formula & system & functional & remark & ω_harm of the guest (highest mode, fixed host) [1/cm] & harmonic vibrational frequency of the guest's 2nd highest mode with the glass atoms frozen [1/cm] & 3rd highest harmonic eigenfrequency of the guest with the glass immobilised [1/cm] & 4th highest harmonic vibrational wavenumber of the guest in the rigid glass [1/cm] & 5th highest harmonic vibrational wavenumber of the guest in the rigid glass [1/cm] & 6th highest harmonic vibrational wavenumber of the guest in the rigid glass [1/cm] \\
\hline
amorphous SiO2 & one HF molecule, at one cell's lowest site, centred 2.58 Å from the nearest atom of the undisturbed glass, closest contact H to O 1.67 Å, at rest & r2SCAN+rVV10 & a learned potential made the glass & 3600 & 740 & 620 & 190 & 80 & 40 \\